N vacancy close to the Si(111)/Si₃N₄ interface, a-Si₃N₄ side, 2.4 Å from interface 1, site with 3 Si nearest neighbors | HISS (remark: one site in one model; one charge is only metastable; the same calculation in HSE06 missed its lab check) | trap energy E_T − E_V for the +1/0 transition, referenced to the Si valence band 2.89 eV
amorphous LaAlO3, reaction Al-O + H2S → Al-SH + H-O of one molecule with one Al-O bond, lowest found in a search over such bonds | r2SCAN on r2SCAN+rVV10 geometries (remark: the same calculation in r2SCAN+rVV10 missed its lab check on reaction energies; a learned potential made the glass; the search is unsure in glasses with a metal; the attacked bond doesn't fully break; includes a lasting rearrangement of the glass) | E(product) − E(empty glass) − E(free molecule) 0.49 eV
single interstitial In atom in a-Zn₂SiO₄, ensemble mean over amorphous models, lowest-energy site in each | PBEsol on r2SCAN geometries (remark: not checked against measurements; a learned potential made the glass; a charge between them is left out, as it didn't stay on the guest) | (3+/1+) transition level above the valence band 1.45 eV
SiHCl₂ on (010)-oriented NiSi with a mixed Ni/Si terminating layer (crystal axes chosen so that b < a < c) | rev-vdW-DF2 (remark: this method missed its lab check; some starts fell apart, so it may be short-lived) | reaction energy to form it from the gases HCl, SiH₄ and H₂ -2.69 eV
InAlP₂ in the P-4m2 structure with 12.5% Mg occupancy of the Al sublattice (1.4×10²¹ cm⁻³), neutral dopants arranged periodically in an ordered alloy, fixed undoped r2SCAN cell, without spin-orbit interaction | LAK on r2SCAN geometries (remark: not checked against measurements) | hole–dopant scattering potential (rms matrix element × cell volume) for states 0.78 Å⁻¹ apart and 0.21 eV from the band edge 37 eV Å³
BAs (F-43m) with Se on 3.12% of the As sites (1.1×10²¹ cm⁻³), periodic array of neutral dopants, at the undoped r2SCAN lattice, no spin-orbit coupling | LAK on r2SCAN geometries (remark: not checked against measurements) | number of conduction-band electrons per donor 1
the aqueous cleavage of the Si-O bond of Si(OH)3-OGe(OH)3 (a cluster model of SiGe's oxide) by HF with HCl, 3 further explicit waters, etchant at 1 mol/L, its parts already together, associative path | LC-ωPBE-D3(BJ)/SMD//B3LYP-D4 (remark: this method missed its lab check; the change with temperature is unreliable) | log10(k_Eyring/s⁻¹) per bond at 80 °C with 1 mol/L pre-associated etchant 2.2
Si2Cl6 adsorbed on Co/Si-terminated CoSi(100) precovered with 0.6 iPr-dad per nm², 1.56 nm² cell, iPr-dad: 1,4-diisopropyl-1,4-diazabutadiene | rev-vdW-DF2 (remark: an adsorbed state may be short-lived) | nearest surface Co distance from adsorbate Si 2.26 Å | nearest surface Co distance from adsorbate Cl 2.28 Å | maximum Cl-Si bond length within the adsorbate 2.38 Å | silicon–silicon bond length in the adsorbate 2.43 Å
NbAl3 [I4/mmm], Ag on Nb's site | DFT-r2SCAN | QTAIM atomic charge q(Ag) -1.11 e | μ(Ag) 0 μ_B | V_rel 3.0 Å3 | d_min(Ag-Al) 2.71 Å
extra iridium atom in a bond-switched, ordinary-density glassy SiO₂ model, charge -1, Fermi level at the gap centre, ⟨lowest-energy site⟩ averaged over the simulation cells | r2SCAN+rVV10 on r2SCAN geometries (remark: not checked against measurements; the glass is a bond-switching model) | incorporation energy with respect to bulk Ir 5.84 eV | solution energy with a gas-phase Ir atom as reference -1.74 eV
HfO2 [Pca21], La on Hf's site next to a vacancy of O, charge 0, spin 1/2, on the O site with 3 Hf at a mean 2.10 Å, about C1 symmetry | DFT-HSE06 (remark: the electron may be partly the host's own) | total hafnium spin population 0.47 electrons | total lanthanum spin population 0.21 electrons | total oxygen spin population 0.33 electrons
non-crystalline Ga₂O₃, reaction Ga-O + H2S → Ga-SH + H-O of one molecule with one Ga-O bond, attack on Ga bonded to 5 O, cleaving one typical 1.85 Å bond to O that bridges 2 Ga at 126° | PBE0-D3(BJ) on r2SCAN+rVV10 geometries (remark: the same calculation in r2SCAN+rVV10 missed its lab check on reaction energies; a learned potential made the glass; other bonds change too; the search is unsure in glasses with a metal; the attacked bond doesn't fully break) | E(product) − E(empty glass) − E(free molecule) 0.56 eV
cubic strontium titanate [Pm3̄m], Al at the Ti position | r2SCAN with HSE06 band edges (remark: the host's gap is unsure; the carriers probably lie mostly on the host's atoms; this method missed its lab check) | (1+/1-) transition level above the valence band 0.45 eV | (1+/1-) transition level below the conduction band 2.88 eV
bixbyite indium oxide [Ia3̄], F-C pair (F_O–C_O), charge +1, C1 symmetry, local vibrational mode: the highest of 3, mainly a stretch of In-C | HSE06 at r2SCAN's lattice (remark: its lab check passed, but had no case like this) | harmonic vibrational frequency 760 1/cm
otherwise H-saturated Si(110) surface, band of the bend of SiH bonded to three Si (4 modes per cell) beside the reacting site before the step AsH3(g) → AsH2* + H* (at two bonded surface atoms (bare Si and bare Si)), 1.3 nm² per periodic cell | DFT-PBEsol (remark: not checked against measurements) | out-of-plane IR intensity per cell 1.7 km/mol
gaseous RhCl3, name: rhodium trichloride | binary-encounter-Bethe (BEB) theory on G0W0 levels//ωB97X-D3(BJ) (remark: not checked against measurements; a ground state's spin is unsure) | total electron-impact ionization cross section at 100 eV 15.3 Å² | total electron-impact ionization cross section at 200 eV 12.1 Å² | total electron-impact ionization cross section at 500 eV 7.13 Å² | total electron-impact ionization cross section at 1000 eV 4.32 Å²